Calculated properties

| Compound | Symmetry | System | Theory | Conduction band minimum below the vacuum level [eV] |
|---|---|---|---|---|
| (010) MgCdO2 surface | Pmmn, #59 | 9.0 Å film | r2SCAN+rVV10 | 3.29 |
| MgCd2SSe2 | Cmc21 | (010) surface, 7.3 Å film | r2SCAN | 3.88 |
| KTaO3 | C2/c | (110) surface, 7.8 Å film | HSE06 | 1.15 |
| (100) Ba2HgSb2 surface | Cmc21, #36 | 9.7 Å film | r2SCAN | 2.72 |